Computed values

diffusion of the pair of substitutional S and a vacancy on Ni sites along the Σ5 (310)[001] symmetric tilt grain boundary in fluorite NiSi2; r²SCAN (remark: not checked against measurements; a path might leave an antisite behind; the defect's lowest form includes an antisite, and might come apart; a lower path may exist); lowest activation energy for migration along the boundary minus that in the bulk 0.36 eV; migration barrier in the easiest direction minus the bulk's, plus the segregation energy -2.63 eV
diffusion of the Al self-interstitial along the coincidence interface of RuAl(110) with O-terminated α-quartz SiO2(0001), matched at 10:6 surface cells, rotated by 0°, SiO2 strained by 1.1% and -1%; RPBE (remark: the same calculation in r2SCAN missed its lab check; an idealized interface; not relaxed in its magnetic state; the defect's lowest form includes an antisite, and might come apart; a path might leave an antisite behind; the interface was relaxed in a higher electronic state); lowest activation energy for migration along the boundary minus that in the bulk 1.33 eV; migration barrier in the easiest direction minus the bulk's, plus the segregation energy -3.69 eV